{"formula": "monoclinic ZrO₂", "case": "vacancy-assisted diffusion of substitutional Nb on Zr sites, 3- charge state", "xc": "r2SCAN meta-GGA", "remark": "this method missed its lab check", "migration barrier (along [0 0 1]) [eV]": 3.13}
{"formula": "MgO", "case": "Niᵢ diffusion, neutral charge state", "xc": "HSE06 hybrid DFT", "migration barrier (in all three dimensions) [eV]": 0.58}
{"formula": "AgCuS", "sg": "Pnma", "case": "Ag migration by the interstitial mechanism, charge: 1, path: the easiest", "xc": "HSE06 on a learned potential's paths", "migration barrier [eV]": 0.03}
{"formula": "Sr2CoSbO6", "sg": "C2/m", "case": "Sr migration by the vacancy mechanism, charge: 2, path: the easiest", "xc": "HSE06 on a learned potential's paths", "migration barrier [eV]": 2.73}